[PBEsol+D3(BJ)] AgBi3O6 in P2/m: volume = 14.5 A^3/atom
[r²SCAN+D3(BJ)] BeCdSSe in Pmc21: lowest zone-center optical phonon frequency (negative if imaginary) = 51.58 cm-1, direction-averaged optical dielectric constant = 5.705, directionally averaged long-wavelength refractive index = 2.388